Q: What does HSE06 give for Mn3Cu3Se8 [R-3m]?
A: The largest spin moment on one atom is 3.969 μB.

Task: estimate the optB88-vdW result for the (100) facet of lithium stannate (Li2SnO3) [Cmc2_1] (thickness t = 5.0 Å) (remark: doubtful: it includes the strain energy of another functional's geometry).
Answer: surface energy 0.8 J/m²

Task: estimate the r²SCAN result for the (001) facet of FeZn2 [Cmcm] (thickness t = 6.3 Å).
Answer: density of states within about 0.2 eV of the Fermi level 0.560 states/eV per atom and largest spin moment on one atom 2.991 μB

Q: What does r²SCAN give for the (100) facet of La2PtGa [P2_1/m] (thickness t = 17.1 Å)?
A: The density of states within about 0.2 eV of the Fermi level is 0.878 states/eV per atom.

Q: What does PBEsol give for Sb substituting for Si (4-fold site) in La2Pd4AgSi3 [P-4m2] (1 in 12)?
A: The density of states within about 0.4 eV of the Fermi level is 0.569 states/eV per atom.

Task: estimate the MACE-MPA-0 (machine-learned potential) result for the (11-20) facet of Na2ScO6I [R-3] (thickness t = 11.0 Å).
Answer: surface energy 1.1 J/m²

Q: What does HSE06 give for CuIn2 [Fm-3m]?
A: The bulk modulus is 60 GPa.

Q: What does PBEsol give for a neutral gallium vacancy (VGa) in gallium antimonide (GaSb) [R-3m] (cell size N_atoms = 28)?
A: The density of states within about 0.4 eV of the Fermi level is 0.204 states/eV per atom.